Calculated properties

Within HSE06 on r²SCAN+rVV10 geometries, zinc blende GaN with Lu on 16.7% of the cation sites (stress-free, one quasi-random Ga40Lu8N48 cell) (remark: not checked against measurements) is found to have an energy relative to the wurtzite phase of 46.3 meV per formula unit.
Within DFT-PBEsol, In-substituted Al0.75Sc0.25N in the zinc blende structure, with an In cation site fraction of 2.08% (relaxed lattice parameters and positions (zero stress), one Al35Sc12InN48 SQS, no configurational averaging) (remark: not checked against measurements) is found to have an energy relative to the wurtzite phase of 92.0 meV per formula unit.
rs-Al0.67Sc0.33N with 16.7 cation% Lu (relaxed lattice parameters and positions (zero stress), one Al24Sc16Lu8N48 SQS, no configurational averaging) was studied in HSE06 on r²SCAN+rVV10 geometries (remark: the same calculation in r2SCAN+rVV10 missed its lab check), where its energy relative to the wurtzite phase equals 79.3 meV per formula unit.
Within DFT (LDA), AlN in the flat-layer P6_3/mmc-type hexagonal structure (planarity imposed), 4.17% of cation sites occupied by In (relaxed lattice parameters and positions (zero stress), one Al46In2N48 SQS, no configurational averaging) (remark: not checked against measurements) is found to have an energy relative to the wurtzite phase of 212.1 meV per formula unit.
Within DFT-r2SCAN, Zn+Zr co-substituted GaN in the zinc blende structure (cation site fractions: Zn 8.33%, Zr 8.33%) (relaxed lattice parameters and positions (zero stress), one Ga40Zn4Zr4N48 SQS, no configurational averaging) (remark: not checked against measurements) is found to have an energy relative to the wurtzite phase of 10.1 meV per formula unit.
Within DFT-r2SCAN, (Be, O)-codoped rock-salt AlN with 2.08% of the cations replaced by Be and 2.08% of the anions by O (relaxed lattice parameters and positions (zero stress), one Al47BeN47O SQS, no configurational averaging) (remark: the same calculation in r2SCAN+rVV10 missed its lab check) is found to have an energy relative to the wurtzite phase of 346.9 meV per formula unit.
rock salt Al0.83Sc0.17N with In on 4.17% of the cation sites (stress-free, one quasi-random Al38Sc8In2N48 cell) was studied in r²SCAN+rVV10 (remark: this method missed its lab check), where its energy relative to the wurtzite phase equals 253.0 meV per formula unit.
Cd-substituted ZnO in the zinc blende structure, with a Cd cation site fraction of 4.17% (relaxed lattice parameters and positions (zero stress), one Zn46Cd2O48 SQS, no configurational averaging) was studied in DFT-r2SCAN (remark: not checked against measurements), where its energy relative to the wurtzite phase equals 18.1 meV per formula unit.
Zn+Nb co-substituted GaN in the zinc blende structure (cation site fractions: Zn 25%, Nb 12.5%) (relaxed lattice parameters and positions (zero stress), one Ga30Zn12Nb6N48 SQS, no configurational averaging) was studied in DFT (LDA) (remark: not checked against measurements), where its energy relative to the wurtzite phase equals 38.3 meV per formula unit.
Within DFT-PBEsol, Mg+Ta co-substituted GaN in the zinc blende structure (cation site fractions: Mg 25%, Ta 12.5%) (relaxed lattice parameters and positions (zero stress), one Ga30Mg12Ta6N48 SQS, no configurational averaging) (remark: not checked against measurements) is found to have an energy relative to the wurtzite phase of 56.4 meV per formula unit.
Within DFT-PBEsol, sphalerite-type GaN with 6.25% Ca occupancy of the cation sites and a compensating vacancy fraction of 2.08% on the N sites (relaxed lattice parameters and positions (zero stress), one Ga45Ca3N47 SQS, no configurational averaging) (remark: not checked against measurements) is found to have an energy relative to the wurtzite phase of 19.9 meV per formula unit.
zinc blende GaN with Sc on 33.3% of the cation sites (stress-free, one quasi-random Ga32Sc16N48 cell) was studied in DFT-r2SCAN (remark: not checked against measurements), where its energy relative to the wurtzite phase equals 29.5 meV per formula unit.
rock-salt Al0.67Sc0.33N with 12.5% Si substitution and 4.17% compensating cation vacancies (both per cation site) (relaxed lattice parameters and positions (zero stress), one Al24Sc16Si6N48 SQS, no configurational averaging) was studied in HSE06 on r²SCAN+rVV10 geometries (remark: the same calculation in r2SCAN+rVV10 missed its lab check), where its energy relative to the wurtzite phase equals 170.1 meV per formula unit.
Within DFT (LDA), h-BN-like bulk GaN (layers kept flat) with 6.25% of the cations replaced by Zn and 2.08% of the N atoms removed for charge compensation (relaxed lattice parameters and positions (zero stress), one Ga45Zn3N47 SQS, no configurational averaging) (remark: not checked against measurements) is found to have an energy relative to the wurtzite phase of 439.2 meV per formula unit.
Within DFT-PBEsol, zinc blende GaN with B on 20.8% of the cation sites (stress-free, one quasi-random Ga38B10N48 cell) (remark: not checked against measurements) is found to have an energy relative to the wurtzite phase of 26.1 meV per formula unit.
(Be, O)-codoped Al0.67Sc0.33N in the layered hexagonal structure (buckling fixed at zero, 8.33% cation and 8.33% anion substitution, respectively) (relaxed lattice parameters and positions (zero stress), one Al28Sc16Be4N44O4 SQS, no configurational averaging) was studied in DFT-r2SCAN (remark: not checked against measurements), where its energy relative to the wurtzite phase equals 101.9 meV per formula unit.
zinc blende GaN with O on 12.5% of the anion sites and compensating vacancies on 4.17% of the cation sites (fully relaxed Ga46N42O6 supercell) was studied in DFT (LDA) (remark: not checked against measurements), where its energy relative to the wurtzite phase equals 20.0 meV per formula unit.
Within DFT (LDA), AlN in the flat-layer P6_3/mmc-type hexagonal structure (planarity imposed), 25% of cation sites occupied by Lu (relaxed lattice parameters and positions (zero stress), one Al36Lu12N48 SQS, no configurational averaging) (remark: not checked against measurements) is found to have an energy relative to the wurtzite phase of 149.2 meV per formula unit.
layered hexagonal (held flat) AlN with In on 8.33% of the cation sites, with the dopants filling adjacent basal planes in turn (stress-free, Al44In4N48 cell) was studied in DFT (LDA) (remark: not checked against measurements), where its energy relative to the wurtzite phase equals 240.6 meV per formula unit.
Within DFT-PBEsol, zinc blende GaN with Gd on 16.7% of the cation sites (stress-free, one quasi-random Ga40Gd8N48 cell) (remark: not checked against measurements) is found to have an energy relative to the wurtzite phase of 40.7 meV per formula unit.
rock salt GaN with compensating vacancies on 2.08% of the cation sites and compensating vacancies on 2.08% of the N sites (fully relaxed Ga47N47 supercell) was studied in HSE06 on r²SCAN+rVV10 geometries (remark: the same calculation in r2SCAN+rVV10 missed its lab check), where its energy relative to the wurtzite phase equals 844.1 meV per formula unit.
layered hexagonal (held flat) Al0.75Sc0.25N with In on 8.33% of the cation sites (stress-free, one quasi-random Al32Sc12In4N48 cell) was studied in DFT-PBEsol (remark: not checked against measurements), where its energy relative to the wurtzite phase equals 113.4 meV per formula unit.
Within DFT-PBEsol, rs-GaN with 8.33 cation% Gd (relaxed lattice parameters and positions (zero stress), one Ga44Gd4N48 SQS, no configurational averaging) (remark: the same calculation in r2SCAN+rVV10 missed its lab check) is found to have an energy relative to the wurtzite phase of 723.7 meV per formula unit.
layered hexagonal (held flat) AlN with Li on 4.17% of the cation sites and Ti on 8.33% of the cation sites (stress-free, one quasi-random Al42Ti4Li2N48 cell) was studied in DFT-PBEsol (remark: not checked against measurements), where its energy relative to the wurtzite phase equals 104.9 meV per formula unit.
rs-Al0.75Sc0.25N with 33.3 cation% Ga (relaxed lattice parameters and positions (zero stress), one Al20Ga16Sc12N48 SQS, no configurational averaging) was studied in DFT (LDA) (remark: the same calculation in r2SCAN+rVV10 missed its lab check), where its energy relative to the wurtzite phase equals 242.2 meV per formula unit.
Within DFT-r2SCAN, rs-GaN with 2.08 cation% B (relaxed lattice parameters and positions (zero stress), one Ga47BN48 SQS, no configurational averaging) (remark: the same calculation in r2SCAN+rVV10 missed its lab check) is found to have an energy relative to the wurtzite phase of 938.2 meV per formula unit.
(Be, O)-codoped GaN in the layered hexagonal structure (buckling fixed at zero, 8.33% cation and 8.33% anion substitution, respectively) (relaxed lattice parameters and positions (zero stress), one Ga44Be4N44O4 SQS, no configurational averaging) was studied in HSE06 on r²SCAN+rVV10 geometries (remark: not checked against measurements), where its energy relative to the wurtzite phase equals 436.9 meV per formula unit.
Within r²SCAN+rVV10, zinc blende Al0.67Sc0.33N with Lu on 2.08% of the cation sites (stress-free, one quasi-random Al31Sc16LuN48 cell) (remark: not checked against measurements) is found to have an energy relative to the wurtzite phase of 110.4 meV per formula unit.
Within HSE06 on r²SCAN+rVV10 geometries, Ga0.75Sc0.25N in the flat-layer P6_3/mmc-type hexagonal structure (planarity imposed), 2.08% of cation sites occupied by B (relaxed lattice parameters and positions (zero stress), one Ga35Sc12BN48 SQS, no configurational averaging) (remark: not checked against measurements) is found to have an energy relative to the wurtzite phase of 268.0 meV per formula unit.
Sc-substituted GaN in the zinc blende structure, with a Sc cation site fraction of 25% (relaxed lattice parameters and positions (zero stress), one Ga36Sc12N48 SQS, no configurational averaging) was studied in DFT-r2SCAN (remark: not checked against measurements), where its energy relative to the wurtzite phase equals 16.1 meV per formula unit.
Within DFT (LDA), Sb-substituted GaN in the zinc blende structure, with a Sb cation site fraction of 4.17% (relaxed lattice parameters and positions (zero stress), one Ga46Sb2N48 SQS, no configurational averaging) (remark: not checked against measurements) is found to have an energy relative to the wurtzite phase of 15.6 meV per formula unit.
germanium-doped, cation-deficient Al0.67Sc0.33N, hexagonal BN-like polymorph with planarity enforced, 6.25% dopant and 2.08% compensating vacancies on cation sites (relaxed lattice parameters and positions (zero stress), one Al28Sc16Ge3N48 SQS, no configurational averaging) was studied in DFT-PBEsol (remark: not checked against measurements), where its energy relative to the wurtzite phase equals 65.1 meV per formula unit.